{"formula": "TaPtCu4", "sg": "No. 216", "case": "nickel on the copper site, 6.25% Ni", "xc": "r²SCAN", "remark": "doubtful: the average over energy may be far from the value at the Fermi level itself, and can even change the other way", "DOS within ~0.4 eV of EF [states/eV per atom]": 0.450}
{"formula": "MoAgCl6", "sg": "R-3", "case": "Ta substituting for Mo, 1 in 4", "xc": "PBEsol", "substitution energy [eV]": -2.87}
{"formula": "dihafnium selenide (Hf2Se)", "sg": "No. 194", "xc": "optB88-vdW", "remark": "doubtful: it includes the strain energy of another functional's geometry", "formation enthalpy [eV/atom]": -0.84}
{"formula": "famatinite-type Cu3SbSe4", "case": "manganese on the antimony site, 1 in 4", "xc": "PET-OMat-S (machine-learned potential)", "substitution energy [eV]": -0.42}
{"formula": "Zr6CuTe2(10-10) slab", "sg": "No. 189", "case": "6.6 Å film", "xc": "r2SCAN+SOC", "E_vac − EF [eV]": 3.57}
{"formula": "NaLi2Au3C6", "sg": "No. 155", "xc": "PBEsol", "remark": "doubtful", "unit-cell parameter c [Å]": 15.45}
{"formula": "ZrTaAlC", "sg": "P63mc", "xc": "PBEsol", "formation enthalpy [eV/atom]": -0.67}
{"formula": "V2Ir3Al", "sg": "No. 123", "case": "germanium on the aluminum site, 1 in 4", "xc": "HSE06", "substitution energy [eV]": 1.62}